First-principles data

Task: estimate the PBEsol ΔSCF on HSE06 geometries result for a Si atom (bonded to 1 H at 1.57 Å and 3 Si at 2.39 to 2.44 Å; bonded to the added H; 1.5 Å into the Si from the interface) at interstitial H (charge -1; 0.7 Å into the Si from the interface) in a stack of Si4O5N2 on Si(001) (remark: atoms' shifts narrowly missed their lab check; one small model of the interface; the frozen core made Si's shifts 12% too large in test molecules).
Answer: ΔE<sub>B</sub>(Si 2p) referenced to the mean E<sub>B</sub> inside the Si without the defect -0.27 eV, Si 2p core-level shift in the initial-state approximation, relative to the average for atoms inside the silicon in the absence of the defect -0.41 eV and ΔBE(Si 2p), final-state term, w.r.t. mean line inside defect-free Si 0.14 eV

Task: estimate the DD-PBE0 on r2SCAN geometries result for a single interstitial Rh atom in a-Si<sub>3</sub>N<sub>4</sub> (q = +2, E<sub>F</sub> = E<sub>g</sub>/2 above the VBM, average of the lowest-energy sites of all cells) (remark: not checked against measurements; a learned potential made the glass; the guest binds to a flaw of the glass in some cells).
Answer: solution energy relative to a free rhodium atom -1.51 eV

Task: estimate the HISS result for a substitutional Os impurity at the Hf site (Os<sub>Hf</sub>) in m-HfO<sub>2</sub> (M<sub>tot</sub> = 0 μ_B at q = -2, M<sub>tot</sub> = 1 μ_B at q = -3) (remark: a lower electronic state was found; one charge is never the lowest (negative U); such values missed their lab check).
Answer: vertical excitation energy from the defect level to the CBM, initial charge state -3 3.02 eV

Q: What does scalar-relativistic r2SCAN give for an isolated pair of neutral He and Ag atoms (lowest electronic state found, the interaction energy over the bare nuclei's repulsion) (remark: not checked against measurements)?
A: The V(r)/[Z₁Z₂e²/(4πε₀r)] at a separation of 2.2 Å is 0.000409, the V(r)/[Z₁Z₂e²/(4πε₀r)] at a separation of 2.4 Å is 0.000268, the V(r)/[Z₁Z₂e²/(4πε₀r)] at a separation of 2.6 Å is 0.000176 and the V(r)/[Z₁Z₂e²/(4πε₀r)] at a separation of 2.8 Å is 0.000116.